Calculated properties

r²SCAN predicts that cubic IrRhTiSc (F-43m) has an electrons per atom (filled shells, Ir 5d) of 8.0 and a band centre from the Fermi level (filled shells, Ir 5d) of -3.67 eV.
r²SCAN predicts that orthorhombic Al4Rh3Mn (Pmmm) has an electrons per atom (filled shells, Mn 3d) of 5.8, a band centre from the Fermi level (filled shells, Mn 3d) of -2.75 eV, an electrons per atom (filled shells, Rh 4d) of 8.5, a band centre from the Fermi level (filled shells, Rh 4d) of -3.43 eV, an electrons per atom (filled shells, Al 3p) of 2.1 and a band centre from the Fermi level (filled shells, Al 3p) of -4.52 eV.
r²SCAN predicts that triclinic ordered Ba2Sr0.75Ca0.25WO6 (P-1) has an electrons per atom (filled shells, Ba 5p) of 5.9, a band centre from the valence band top (filled shells, Ba 5p) of -10.71 eV, an electrons per atom (filled shells, W 5d) of 3.0, a band centre from the valence band top (filled shells, W 5d) of -3.72 eV, an electrons per atom (filled shells, O 2p) of 5.1 and a band centre from the valence band top (filled shells, O 2p) of -1.70 eV.
r²SCAN gives hexagonal Ga6Rh4Ca (P-6m2) an electrons per atom (filled shells, Rh 4d) of 8.5, a band centre from the Fermi level (filled shells, Rh 4d) of -2.58 eV, an electrons per atom (filled shells, Ga 4s) of 1.1, a band centre from the Fermi level (filled shells, Ga 4s) of -6.65 eV, an electrons per atom (filled shells, Ga 4p) of 2.0 and a band centre from the Fermi level (filled shells, Ga 4p) of -3.65 eV.
r²SCAN+U predicts that orthorhombic MgNiTiO9P2 (Pnma) has an electrons per atom (filled shells, Ni 3d) of 8.2, a band centre from the valence band top (filled shells, Ni 3d) of -2.16 eV, an electrons per atom (filled shells, Ti 3d) of 1.9, a band centre from the valence band top (filled shells, Ti 3d) of -3.63 eV, an electrons per atom (filled shells, P 3p) of 1.0 and a band centre from the valence band top (filled shells, P 3p) of -5.50 eV.
r²SCAN+rVV10 predicts that Y8AuSb3Te4 (R-3m) has an electrons per atom (filled shells, Y 4d) of 2.1, a band centre from the Fermi level (filled shells, Y 4d) of -2.86 eV, an electrons per atom (filled shells, Au 5d) of 9.5, a band centre from the Fermi level (filled shells, Au 5d) of -5.07 eV, an electrons per atom (filled shells, Sb 5s) of 1.5 and a band centre from the Fermi level (filled shells, Sb 5s) of -9.80 eV.
r²SCAN gives tetragonal SnCs3F7 (P4/mbm) an electrons per atom (filled shells, F 2p) of 5.7 and a band centre from the valence band top (filled shells, F 2p) of -2.85 eV.
r²SCAN+U gives monoclinic Ce2RbCl6 (C2/c) an electrons per atom (filled shells, Cl 3p) of 5.5 and a band centre from the valence band top (filled shells, Cl 3p) of -5.62 eV.
r²SCAN predicts that hexagonal Rh3YGe2 (P6_3/mmc) has an electrons per atom (filled shells, Ge 4p) of 2.7 and a band centre from the Fermi level (filled shells, Ge 4p) of -3.87 eV.
r²SCAN predicts that hexagonal CuYO3 (P6_3cm) has an electrons per atom (filled shells, Y 4d) of 1.1, a band centre from the Fermi level (filled shells, Y 4d) of -3.58 eV, an electrons per atom (filled shells, Cu 3d) of 9.1, a band centre from the Fermi level (filled shells, Cu 3d) of -3.14 eV, an electrons per atom (filled shells, O 2p) of 4.9 and a band centre from the Fermi level (filled shells, O 2p) of -3.06 eV.
r²SCAN gives orthorhombic VTiB (Cmcm) an electrons per atom (filled shells, Ti 3d) of 2.9, a band centre from the Fermi level (filled shells, Ti 3d) of -1.92 eV, an electrons per atom (filled shells, V 3d) of 3.8, a band centre from the Fermi level (filled shells, V 3d) of -1.56 eV, an electrons per atom (filled shells, B 2p) of 2.7 and a band centre from the Fermi level (filled shells, B 2p) of -3.60 eV.
r²SCAN gives monoclinic ordered Zr0.5Ti0.5IrAs (Pm) an electrons per atom (filled shells, Zr 4d) of 3.0, a band centre from the valence band top (filled shells, Zr 4d) of -2.50 eV, an electrons per atom (filled shells, Ti 3d) of 2.8, a band centre from the valence band top (filled shells, Ti 3d) of -1.85 eV, an electrons per atom (filled shells, Ir 5d) of 8.0 and a band centre from the valence band top (filled shells, Ir 5d) of -2.99 eV.
r²SCAN predicts that monoclinic RuYbCa2O6 (P2_1/c) has an electrons per atom (filled shells, Yb 5d) of 1.3, a band centre from the valence band top (filled shells, Yb 5d) of -3.34 eV, an electrons per atom (filled shells, Yb 4f) of 13.1, a band centre from the valence band top (filled shells, Yb 4f) of -1.49 eV, an electrons per atom (filled shells, Ru 4d) of 5.5 and a band centre from the valence band top (filled shells, Ru 4d) of -4.32 eV.
r²SCAN+U gives MnCmO4 (I41/amd) an electrons per atom (filled shells, O 2p) of 4.8 and a band centre from the valence band top (filled shells, O 2p) of -3.14 eV.
r²SCAN predicts that Cs2TiO(P2O7) (P212121) has an electrons per atom (filled shells, Cs 5p) of 6.0, a band centre from the valence band top (filled shells, Cs 5p) of -5.69 eV, an electrons per atom (filled shells, Ti 3d) of 2.1, a band centre from the valence band top (filled shells, Ti 3d) of -2.49 eV, an electrons per atom (filled shells, P 3p) of 1.1 and a band centre from the valence band top (filled shells, P 3p) of -4.92 eV.
r²SCAN predicts that Zr6CoZn (I4/mmm) has an electrons per atom (filled shells, Zr 4d) of 3.2, a band centre from the Fermi level (filled shells, Zr 4d) of -1.55 eV, an electrons per atom (filled shells, Co 3d) of 7.7, a band centre from the Fermi level (filled shells, Co 3d) of -2.39 eV, an electrons per atom (filled shells, Zn 3d) of 9.9 and a band centre from the Fermi level (filled shells, Zn 3d) of -7.48 eV.
r²SCAN predicts that ScZr2Co3 (P-3m1) has an electrons per atom (filled shells, Sc 3d) of 1.9, a band centre from the Fermi level (filled shells, Sc 3d) of -2.02 eV, an electrons per atom (filled shells, Zr 4d) of 3.2, a band centre from the Fermi level (filled shells, Zr 4d) of -2.34 eV, an electrons per atom (filled shells, Co 3d) of 7.8 and a band centre from the Fermi level (filled shells, Co 3d) of -2.22 eV.
r²SCAN gives triclinic AgCaF5 (P-1) an electrons per atom (filled shells, Ag 4d) of 8.9, a band centre from the valence band top (filled shells, Ag 4d) of -3.79 eV, an electrons per atom (filled shells, F 2p) of 5.7 and a band centre from the valence band top (filled shells, F 2p) of -2.80 eV.
r²SCAN gives B2 cesium fluoride an electrons per atom (filled shells, Cs 5p) of 5.9, a band centre from the valence band top (filled shells, Cs 5p) of -5.60 eV, an electrons per atom (filled shells, F 2p) of 5.9 and a band centre from the valence band top (filled shells, F 2p) of -0.33 eV.
r²SCAN gives cubic Zn4B6O12S (I-43m) an electrons per atom (filled shells, Zn 3d) of 9.9, a band centre from the valence band top (filled shells, Zn 3d) of -4.13 eV, an electrons per atom (filled shells, B 2p) of 1.1, a band centre from the valence band top (filled shells, B 2p) of -5.76 eV, an electrons per atom (filled shells, O 2p) of 5.0 and a band centre from the valence band top (filled shells, O 2p) of -3.26 eV.
r²SCAN predicts that orthorhombic Ga9Pt2Ba3 (Immm) has an electrons per atom (filled shells, Ba 5p) of 5.9, a band centre from the Fermi level (filled shells, Ba 5p) of -13.86 eV, an electrons per atom (filled shells, Pt 5d) of 9.0, a band centre from the Fermi level (filled shells, Pt 5d) of -3.64 eV, an electrons per atom (filled shells, Ga 4s) of 1.2 and a band centre from the Fermi level (filled shells, Ga 4s) of -6.31 eV.
r²SCAN predicts that monoclinic Pd4HfSc (C2/m) has an electrons per atom (filled shells, Sc 3d) of 1.7, a band centre from the Fermi level (filled shells, Sc 3d) of -2.34 eV, an electrons per atom (filled shells, Hf 5d) of 2.8, a band centre from the Fermi level (filled shells, Hf 5d) of -2.78 eV, an electrons per atom (filled shells, Pd 4d) of 9.3 and a band centre from the Fermi level (filled shells, Pd 4d) of -3.05 eV.
r²SCAN gives Hf6TaSn (Pm-3) an electrons per atom (filled shells, Hf 5d) of 3.1, a band centre from the Fermi level (filled shells, Hf 5d) of -1.49 eV, an electrons per atom (filled shells, Ta 5d) of 3.9, a band centre from the Fermi level (filled shells, Ta 5d) of -1.45 eV, an electrons per atom (filled shells, Sn 5s) of 1.3 and a band centre from the Fermi level (filled shells, Sn 5s) of -8.31 eV.
r²SCAN gives monoclinic Ga2Au4Y3 (C2/m) an electrons per atom (filled shells, Ga 4p) of 2.6 and a band centre from the Fermi level (filled shells, Ga 4p) of -2.74 eV.
r²SCAN predicts that Co2IrPt3 (Cmmm) has an electrons per atom (filled shells, Co 3d) of 7.6, a band centre from the Fermi level (filled shells, Co 3d) of -2.83 eV, an electrons per atom (filled shells, Ir 5d) of 8.0, a band centre from the Fermi level (filled shells, Ir 5d) of -3.26 eV, an electrons per atom (filled shells, Pt 5d) of 8.9 and a band centre from the Fermi level (filled shells, Pt 5d) of -3.90 eV.
r²SCAN gives Cu2GaAlSe2S2 (C2) an electrons per atom (filled shells, Cu 3d) of 9.8, a band centre from the valence band top (filled shells, Cu 3d) of -1.69 eV, an electrons per atom (filled shells, Ga 4s) of 1.0, a band centre from the valence band top (filled shells, Ga 4s) of -8.20 eV, an electrons per atom (filled shells, Ga 4p) of 1.7 and an electrons per atom (filled shells, Al 3p) of 1.6.
r²SCAN gives orthorhombic Sn2IrSc (Cmcm) an electrons per atom (filled shells, Sc 3d) of 1.8, a band centre from the Fermi level (filled shells, Sc 3d) of -2.47 eV, an electrons per atom (filled shells, Ir 5d) of 8.2, a band centre from the Fermi level (filled shells, Ir 5d) of -3.41 eV, an electrons per atom (filled shells, Sn 5s) of 1.3 and a band centre from the Fermi level (filled shells, Sn 5s) of -8.62 eV.
r²SCAN+rVV10 predicts that TlIn4Cl5 (I4/m) has an electrons per atom (filled shells, Cl 3p) of 5.4 and a band centre from the valence band top (filled shells, Cl 3p) of -3.47 eV.
r²SCAN gives orthorhombic AlNa3P2 (Ibam) an electrons per atom (filled shells, Al 3p) of 1.9, an electrons per atom (filled shells, P 3p) of 4.4 and a band centre from the valence band top (filled shells, P 3p) of -1.58 eV.
r²SCAN+U gives monoclinic Pu3U2O10 (C2/m) an electrons per atom (filled shells, Pu 5f) of 4.8, a band centre from the valence band top (filled shells, Pu 5f) of -2.61 eV, an electrons per atom (filled shells, O 2p) of 4.7 and a band centre from the valence band top (filled shells, O 2p) of -4.26 eV.
r²SCAN+rVV10 gives triclinic C18H14N4O6Zn (P-1) an electrons per atom (filled shells, N 2p) of 3.2, a band centre from the valence band top (filled shells, N 2p) of -5.10 eV, an electrons per atom (filled shells, H 1s) of 0.6 and a band centre from the valence band top (filled shells, H 1s) of -6.58 eV.
r²SCAN predicts that tetragonal Au3PtTi8 (P4/mmm) has an electrons per atom (filled shells, Ti 3d) of 2.9, a band centre from the Fermi level (filled shells, Ti 3d) of -1.55 eV, an electrons per atom (filled shells, Pt 5d) of 8.9, a band centre from the Fermi level (filled shells, Pt 5d) of -4.42 eV, an electrons per atom (filled shells, Au 5d) of 9.6 and a band centre from the Fermi level (filled shells, Au 5d) of -5.36 eV.